DFT results

r2SCAN meta-GGA gives In substituting for Si (site 3 of 4) in HfZrTi2Si4 (Pm) (25% In) a DOS near EF (about ±0.4 eV) of 0.468 states/eV per atom. DFT (PBE) predicts that Hf4ZrCN4 (R3m) has a DOS near EF (about ±0.4 eV) of 0.294 states/eV per atom. DFT-LDA gives Pd2PtNi12 (C2/m) a DOS near EF (about ±0.4 eV) of 1.637 states/eV per atom, a spin polarization near the Fermi level of -59.45 % and a largest on-site spin moment of 0.705 Bohr magnetons. DFT (PBEsol) predicts that Sr2NbTiO6 (P4/mmm) has a DOS near EF (about ±0.4 eV) of 0.192 states/eV per atom. DFT (PBE) predicts that an Au atom occupying a Ni lattice site in CoNiAl2 (P4/mmm) (dopant: Au, 25%) has a DOS near EF (about ±0.4 eV) of 0.463 states/eV per atom, a spin polarization near the Fermi level of 1.92 %, a net magnetic moment of the simulation cell (spin only) of 2.59 Bohr magnetons and a largest on-site spin moment of 0.640 Bohr magnetons. DFT (PBEsol) gives ordered Ta0.5Nb0.5Co3 (P4/mmm) (remark: doubtful: the average over energy may be far from the value at the Fermi level itself, and can even change the other way) a DOS near EF (about ±0.4 eV) of 1.105 states/eV per atom. DFT (PBE) gives HfTi2N3 (Immm) a DOS near EF (about ±0.4 eV) of 0.427 states/eV per atom. rSCAN gives an Ag atom occupying a Ni lattice site in PtNi2 (P-3m1) (-3% (0001) biaxial strain ({111} of the parent cubic lattice), 25% Ag-doped) a DOS near EF (about ±0.4 eV) of 0.954 states/eV per atom, a spin polarization near the Fermi level of -66.33 %, a net magnetic moment of the simulation cell (spin only) of 2.462 Bohr magnetons and a largest on-site spin moment of 0.847 Bohr magnetons. DFT (PBEsol) predicts that an In atom occupying a W lattice site (site 1 of 2) in WSiC2 (P3m1) (1/8 substitution) has a DOS near EF (about ±0.4 eV) of 0.301 states/eV per atom. DFT-LDA predicts that Ga substituting for Sn (next to 7 La and 2 Sn) in La3Sn4 (P21/m) (1 in 16) has a DOS near EF (about ±0.4 eV) of 0.543 states/eV per atom. DFT (PBE) gives a Br atom occupying a Te lattice site (next to 2 Na and 4 Sc) in ordered Na0.5Li0.5ScTe2 (P4/mmm) (dopant: Br, 25%) (remark: doubtful) a DOS near EF (about ±0.4 eV) of 0.353 states/eV per atom. rev-vdW-DF2 gives As substituting for Se (site 3 of 3) in Ti2Se3Te (P3m1) (1 in 12) a DOS near EF (about ±0.4 eV) of 0.638 states/eV per atom.